According to rVV10, TiSSe (P3m1) (on the lattice of ZrSSe) has a mean distance to the nearest neighbour of 2.550 Å and a mean distance from the Ti site to its 6 nearest neighbours of 2.580 Å. At the DFT (PBE) level, HfTiN2 (P4/nmm) (on the lattice of HfScN2) shows a mean distance to the nearest neighbour of 2.150 Å and a mean distance from the Ti site to its 6 nearest neighbours of 2.254 Å. At the DFT (PBEsol) level, a freestanding sheet of GeS (using the GeSe cell parameters) shows a mean distance to the nearest neighbour of 2.364 Å, a height between the outermost atoms of 2.389 Å and a mean distance from the S site to its 3 nearest neighbours of 2.497 Å. At the DFT (PBEsol) level, Mg$_{2}$CoZnO$_{4}$ (P4mm, no. 99) (using the Mg$_{2}$CdZnO$_{4}$ cell parameters) shows a mean distance to the nearest neighbour of 2.183 Å and a mean distance from the Co site to its 6 nearest neighbours of 2.196 Å. According to DFT (PBEsol), ordered Sn$_{0.4}$Si$_{0.6}$C (R3m, no. 160) (+3% biaxial strain parallel to (10$\bar{1}$0), zero out-of-plane strain) has a mean distance to the nearest neighbour of 1.961 Å, a shortest distance from Si to its first shell of neighbours of 1.887 Å and a longest distance from Si to its first shell of neighbours of 2.033 Å. According to DFT (PBEsol), SrZrSi2 (Amm2) (+1% biaxial strain in the (001) plane, other dimensions held) has a mean distance to the nearest neighbour of 2.681 Å, a shortest distance from Zr to its first shell of neighbours of 2.823 Å and a longest distance from Zr to its first shell of neighbours of 2.829 Å. At the DFT (PBEsol) level, thortveitite (Sc$_{2}$Si$_{2}$O$_{7}$) (+2% biaxial strain parallel to (001), zero out-of-plane strain) shows a mean distance to the nearest neighbour of 1.731 Å, a shortest distance from Si to its first shell of neighbours of 1.630 Å and a longest distance from Si to its first shell of neighbours of 1.654 Å. At the DFT (PBEsol) level, a freestanding sheet of MoO$_{3}$ (ε$_{biax}$ = +1% in plane) shows a mean distance to the nearest neighbour of 1.763 Å, a height between the outermost atoms of 6.205 Å and a shortest distance from Mo to its first shell of neighbours of 1.673 Å. According to DFT (PBE), a freestanding sheet of Mg$_{2}$SiSe$_{6}$S (ε$_{biax}$ = +1.5% in plane) (remark: doubtful: the cells may differ in a second way, such as a distortion that only some of them made, so their differences needn't come from the stated change) has a mean distance to the nearest neighbour of 2.366 Å, a height between the outermost atoms of 3.380 Å, a shortest distance from Si to its first shell of neighbours of 2.272 Å and a longest distance from Si to its first shell of neighbours of 2.332 Å. According to DFT-LDA, LiLaBi$_{2}$O$_{7}$ (I$\bar{4}$m2, no. 119) (applied [100]–[001] shear of +3.6%) has a mean distance to the nearest neighbour of 2.116 Å, a shortest distance from La to its first shell of neighbours of 2.577 Å and a longest distance from La to its first shell of neighbours of 2.869 Å. At the DFT (PBEsol) level, a freestanding sheet of WMoS$_{2}$Se$_{2}$ (ε$_{biax}$ = +1.5% in plane) shows a mean distance to the nearest neighbour of 2.444 Å, a height between the outermost atoms of 3.330 Å, a shortest distance from W to its first shell of neighbours of 2.410 Å and a longest distance from W to its first shell of neighbours of 2.529 Å. At the DFT (PBEsol) level, AuAlSeTe (R3m) (on the lattice of AuGaSeTe) shows a mean distance to the nearest neighbour of 2.479 Å and a mean distance from the Al site to its first shell of neighbours of 2.347 Å. According to DFT-LDA, Cu$_{2}$NbN$_{2}$Br (P$\bar{6}$m2, no. 187) (+4.5% biaxial strain parallel to (10$\bar{1}$0), zero out-of-plane strain) has a mean distance to the nearest neighbour of 2.127 Å, a shortest distance from Br to its first shell of neighbours of 2.549 Å and a longest distance from Br to its first shell of neighbours of 2.549 Å. According to DFT (PBEsol), Al$_{5}$InAs$_{6}$ (Cm, no. 8) (using the InGa$_{5}$As$_{6}$ cell parameters) has a mean distance to the nearest neighbour of 2.463 Å and a mean distance from the Al site to its 4 nearest neighbours of 2.460 Å. At the DFT (PBEsol) level, IrCo$_{7}$ (P$\bar{6}$m2, no. 187) (+3% biaxial strain parallel to (0001), zero out-of-plane strain) shows a mean distance to the nearest neighbour of 2.477 Å, a shortest distance from Ir to its first shell of neighbours of 2.606 Å and a longest distance from Ir to its first shell of neighbours of 2.610 Å. At the DFT (PBEsol) level, Fe$_{4}$N (Pm$\bar{3}$m, no. 221) (under uniaxial strain of +1% in the [001] direction, other dimensions fixed) (remark: doubtful) shows a mean distance to the nearest neighbour of 2.007 Å, a shortest distance from Fe to its first shell of neighbours of 1.850 Å and a longest distance from Fe to its first shell of neighbours of 2.629 Å.